Calculated properties

At the HSE06-D3(BJ)//r2SCAN+rVV10 with a CCSD(T) cluster correction level, the etch step (*O)3SiF + HF(g) → (*O)2SiF2 + *OH (HF breaking the Si-O back bond) on low quartz SiO₂(10-10) with 7.6 vicinal silanols per square nanometre (simulation box with 1.31 nm² in-plane area) (remark: not checked against measurements) shows a reactant adsorption energy (negative if bound) of -0.64 eV and a ΔE (separated reactants → product) of -0.30 eV.